GaMnNi3, (110)-oriented slab, about 8 Å thick (on the ordered crystal's own axes), with Pd for the outermost Ni by PBEsol => work function Φ 4.6 eV
Ga4Mg3Zn (100) surface (Immm), 6.0 Å film by r²SCAN+SOC => work function Φ 3.4 eV
Au5Ni, (100)-oriented slab, about 13 Å thick ({100} on the underlying tetragonal axes), with Zn for the outermost Au by PBEsol => work function Φ 4.2 eV
Pd4Ti (110) surface (I4/m), 4.4 Å film by r²SCAN => work function Φ 4.7 eV